Computed values

| Compound | Symmetry | Functional | Result |
|---|---|---|---|
| Ce2PdIn8 | P4/mmm | DFT (r2SCAN) | In 5s orbital occupancy per atom 1.1; centre of gravity of the occupied In 5s states with respect to the Fermi energy -5.48 eV; In 5p orbital occupancy per atom 1.8; centre of gravity of the occupied In 5p states with respect to the Fermi energy -2.92 eV |
| rhombohedral ScIn2Se4 | R-3m | r2SCAN+rVV10 | Sc 3d orbital occupancy per atom 1.7; centre of gravity of the occupied Sc 3d states with respect to the Fermi energy -3.48 eV; In 5s orbital occupancy per atom 1.1; centre of gravity of the occupied In 5s states with respect to the Fermi energy -7.18 eV; In 5p orbital occupancy per atom 1.5; Se 4p orbital occupancy per atom 4.6 |